Simulation summary

Formula, System, Method, Remark, ΔG°(25 °C) [kJ mol⁻¹]
"the aqueous conversion of [Mg(C2O4)(OH)(H2O)3]⁻ (octahedral, singlet, ligand bound by 2 carboxyl O) to [Mg(C2O4)(OH)(H2O)2]⁻ (trigonal bipyramidal, singlet, ligand bound by 2 carboxyl O)", "balanced by liquid water; ligand, in any protonation state: oxalate", ωB97M-V/SMD//B3LYP-D4 with 12 explicit outer waters and a learned potential's vibrations, not checked against measurements; unsure by about 10 kJ/mol, 30.0
"aqueous conversion of [Hf(C7H5O2)(OH)3(H2O)2] (pentagonal bipyramidal, singlet, ligand bound by 2 carboxyl O) to [Hf(C7H5O2)(OH)3(H2O)3] (capped octahedral, singlet, ligand bound by 1 carboxyl O)", "balanced by liquid water; ligand, in any protonation state: benzoate", ωB97M-V/SMD//B3LYP-D4 with 12 explicit outer waters and a learned potential's vibrations, not checked against measurements; unsure by about 10 kJ/mol, 13.0
"the aqueous conversion of [Sr(C3H3O4)(H2O)6]⁺ (dodecahedral, singlet, ligand bound by 2 carboxyl O, protonated at carboxyl O) to [Sr(C3H3O4)(H2O)5]⁺ (pentagonal bipyramidal, singlet, ligand bound by 2 carboxyl O, protonated at carboxyl O)", "balanced by liquid water; ligand, in any protonation state: malonate", PBE0-D3(BJ)/SMD//B3LYP-D4 with no outer waters, not checked against measurements, 3.2
"aqueous conversion of [Ga(C3H4N2)3(H2O)3]³⁺ (octahedral, singlet, ligand bound by 3 ring N, protonated at ring N ×3) to [Ga(C3H4N2)3(H2O)2]³⁺ (trigonal bipyramidal, singlet, ligand bound by 3 ring N, protonated at ring N ×3)", "balanced by liquid water; ligand, in any protonation state: imidazole", r²SCAN-D4/SMD//B3LYP-D4 with no outer waters, not checked against measurements, 17.7
"aqueous conversion of [Co(C7H4O3)(H2O)4] (octahedral, quartet, ligand bound by 1 carboxyl O and 1 phenolic O) to [Co(C7H4O3)(H2O)3] (trigonal bipyramidal, quartet, ligand bound by 1 carboxyl O and 1 phenolic O)", "balanced by liquid water; ligand, in any protonation state: salicylate", LC-ωPBE-D3(BJ)/SMD//B3LYP-D4 with no outer waters, not checked against measurements, 3.5
"the aqueous conversion of [Bi(C6H4O2)(OH)(H2O)2] (roughly square pyramidal, singlet, ligand bound by 2 phenolic O) to [Bi(C6H4O2)(OH)] (trigonal pyramidal, singlet, ligand bound by 2 phenolic O)", "balanced by liquid water; ligand, in any protonation state: catecholate", r²SCAN-D4/SMD//B3LYP-D4 with no outer waters, not checked against measurements, 0.3
"aqueous conversion of [Zr(HPO4)2(OH)(H2O)2]⁻ (pentagonal bipyramidal, singlet, ligand bound by 4 phosphoryl O, protonated at phosphoryl O ×2) to [Zr(HPO4)(H2PO4)(OH)2(H2O)]⁻ (octahedral, singlet, ligand bound by 3 phosphoryl O, protonated at phosphoryl O ×3)", "balanced by liquid water; ligand, in any protonation state: phosphate", PBE0-D3(BJ)/SMD//B3LYP-D4 with no outer waters, not checked against measurements, -2.7
"aqueous conversion of [Zn(C4H13N3)(H2O)3]²⁺ (octahedral, singlet, ligand bound by 3 amine N) to [Zn(C4H13N3)(H2O)2]²⁺ (trigonal bipyramidal, singlet, ligand bound by 3 amine N)", "balanced by liquid water; ligand, in any protonation state: diethylenetriamine", PBE0-D3(BJ)/SMD//B3LYP-D4 with no outer waters, not checked against measurements, -13.9
"aqueous conversion of [Zr(C9H6NO)(OH)(H2O)4]²⁺ (distorted pentagonal bipyramidal, singlet, ligand bound by 1 phenolic O and 1 ring N) to [Zr(C9H7NO)(OH)2(H2O)5]²⁺ (dodecahedral, singlet, ligand bound by 1 phenolic O, protonated at ring N)", "balanced by liquid water; ligand, in any protonation state: 8-hydroxyquinolinate", ωB97M-V/SMD//B3LYP-D4 with no outer waters, not checked against measurements, 20.5
"aqueous conversion of [Sc(C2O4)2(H2O)3]⁻ (pentagonal bipyramidal, singlet, ligand bound by 4 carboxyl O) to [Sc(C2O4)2(H2O)4]⁻ (dodecahedral, singlet, ligand bound by 4 carboxyl O)", "balanced by liquid water; ligand, in any protonation state: oxalate", LC-ωPBE-D3(BJ)/SMD//B3LYP-D4 with no outer waters, not checked against measurements, 26.7
"aqueous conversion of [Ti(C6H6O7)(OH)(H2O)2] (distorted octahedral, doublet, ligand bound by 1 alcohol OH and 2 carboxyl O, protonated at carboxyl O and coordinated alcohol O) to [Ti(C6H5O7)(H2O)3] (octahedral, doublet, ligand bound by 1 alcohol O and 2 carboxyl O, protonated at carboxyl O)", "balanced by liquid water; ligand, in any protonation state: citrate", ωB97M-V/SMD//B3LYP-D4 with no outer waters, not checked against measurements, 0.1
"aqueous conversion of [Cu(C2H3O2)3(H2O)2]⁻ (square pyramidal, doublet, ligand bound by 3 carboxyl O) to [Cu(C2H3O2)3]⁻ (square planar, doublet, ligand bound by 4 carboxyl O)", "balanced by liquid water; ligand, in any protonation state: acetate", PBE0-D3(BJ)/SMD//B3LYP-D4 with no outer waters, not checked against measurements, -0.7